DFT results

Within rev-vdW-DF2, CH3CHCH adsorbed on Al/Sc-terminated Al3Sc(111) is found to have a shortest C–Al bond length between adsorbate and surface of 2.06 Å, a shortest C–Sc bond length between adsorbate and surface of 2.45 Å, a max. C-H bond length (adsorbate) of 1.11 Å and a maximum C–C bond distance in the adsorbate of 1.50 Å.
CH3CH2CH2C adsorbed on Al-terminated RuAl(100) was studied in rev-vdW-DF2, where its shortest C–Al bond length between adsorbate and surface equals 1.96 Å, its shortest C–Ru bond length between adsorbate and surface equals 2.45 Å and its maximum C–C bond distance in the adsorbate equals 1.54 Å.
CpH adsorbed on Al-terminated γ-TiAl(110) was studied in rev-vdW-DF2, where its shortest C–Al bond length between adsorbate and surface equals 2.25 Å and its maximum C–C bond distance in the adsorbate equals 1.52 Å.
Within r2SCAN+rVV10, Mo(CO)6 adsorbed on a bare NiAl(110) slab (associative (non-dissociative) adsorption at 1.08 nm⁻²) (remark: at best metastable, as a reacted form is lower in r2SCAN+rVV10) is found to have a shortest bond from adsorbate C to surface Al of 2.31 Å, a shortest bond from adsorbate O to surface Al of 1.98 Å, a shortest bond from adsorbate C to surface Ni of 1.81 Å, a maximum change in Mo–C bond length upon adsorption of 0.165 Å and a maximum change in C–O bond length upon adsorption of 0.098 Å.
Within rev-vdW-DF2, SiC/Al3Ti(110) (Al-terminated) is found to have a shortest C–Al bond length between adsorbate and surface of 2.01 Å, a shortest C–Ti bond length between adsorbate and surface of 2.02 Å, a shortest Si–Al bond length between adsorbate and surface of 2.56 Å, a shortest Si–Ti bond length between adsorbate and surface of 3.15 Å and a C–Si bond length in the adsorbate of 1.91 Å.
HCHO adsorbed on Al-terminated θ-CuAl2(001) was studied in rev-vdW-DF2, where its shortest C–Al bond length between adsorbate and surface equals 2.04 Å, its shortest O–Al bond length between adsorbate and surface equals 1.88 Å, its C–H bond length in the adsorbate equals 1.10 Å and its C–O bond length in the adsorbate equals 1.51 Å.
Within r2SCAN+rVV10, AlMe3 adsorbed on fluorinated α-Al2O3(0001), with 5.1 terminal F and 5.1 bridging F per nm² (coverage 0.73 per nm², intact) (remark: partly dissociated, with a bond stretched by over 18%; at best metastable, as a reacted form is lower in r2SCAN+rVV10) is found to have a shortest bond from adsorbate C to surface Al of 2.00 Å, a shortest bond from adsorbate Al to surface F of 1.79 Å, a maximum change in Al–C bond length upon adsorption of 0.509 Å and a maximum change in C–H bond length upon adsorption of 0.010 Å.